Computed values

Q: What does Boltzmann equation in PET-MAD, on a structure that the potential relaxed and DFT didn't give for barium calcium phosphide (BaCa$_2$P$_2$) (space group P-3m1, #164) (temperature: 300)?
A: The share of the lattice thermal conductivity that is tunnelling between modes at 300 K by the Boltzmann equation in a learned potential is 2 %, the share of the heat-carrying phonons' scattering that is by four-phonon collisions at 300 K by the Boltzmann equation in a learned potential is 7 % and the free path beyond which half of the heat is carried at 300 K by the Boltzmann equation in a learned potential is 49.5 nm.

Q: What does r²SCAN give for KAsS$_2$ (space group C2/c, #15)?
A: The density is 2.59 g/cm³, the energy above competing phases is 35 meV/atom and the cohesive energy is 3.16 eV/atom.

Q: What does r²SCAN+rVV10 give for Hg$_3$SbF$_6$ (space group P-3m1, #164)?
A: The net magnetic moment is 0.00 μB per atom.

Task: estimate the r²SCAN result for calcium rhodium mercury hydride (CaRhHgH) (space group P-6m2, #187).
Answer: calculated band gap 0.00 eV

Q: What does r²SCAN give for Y2ZnGa2O7 (space group P63mc)?
A: The mean electron effective mass is 0.41 electron masses.

Q: What does r²SCAN+rVV10 give for P2O5 (space group Fdd2)?
A: The formation energy is -2.15 eV per atom.
Measurements on P2O5 (Fdd2) find a formation enthalpy of -3096 kJ/mol for P4O10, or -2.292 eV/atom (orthorhombic, 298 K).

Q: What does r²SCAN+rVV10 give for PbAl3Te4 (space group R-3m)?
A: The volume is 33.1 Å³ per atom.

Task: estimate the r²SCAN+rVV10 with independent particles and HSE06's gap, at long wavelengths result for GaTeI (space group Pmn2$_1$, #31).
Answer: long-wave birefringence by independent particles 0.062 and long-wave refractive index by independent particles 2.58